Calculated properties

Calculations on a C atom (in C16H41N4Nb; bonded to N and 3 C) of reacted Nb(NtBu)(NEt2)3 (turned into C16H41N4Nb (with H2 from the slab, on O)) on silanol-terminated SiO2 (α-cristobalite, (101) face) with 4.9 single ≡Si–OH sites per nm² (surface coverage 0.61 nm⁻²) with PBEsol ΔSCF on r2SCAN+rVV10 geometries (remark: not checked against measurements; other products may be lower) yield a core-level C 1s binding-energy shift (relative to C bonded to N and 3 C in gaseous Nb(NtBu)(NEt2)3) of 0.71 eV.